DFT results

* In5GaAs4Sb2 (#156), Si replacing As (site 1 of 4), 1 in every 12 substituted: BEEF-vdW (remark: doubtful: it includes the strain energy of another functional's geometry) substitution energy 1.3 eV
* MgSc3Ir2 (#123), Ca replacing Mg, 1 in every 4 substituted: optB88-vdW (remark: doubtful: it includes the strain energy of another functional's geometry) substitution energy 0.7 eV